{"compound": "Ag3Ca3SbP2", "space_group": "No. 174", "method": "r2SCAN", "lowest optical phonon at the zone centre (negative if imaginary) [cm⁻¹]": 60.52}
{"compound": "CsHAs2MoO9", "space_group": "No. 14", "method": "HSE06", "elastic Debye temperature [K]": 209.1}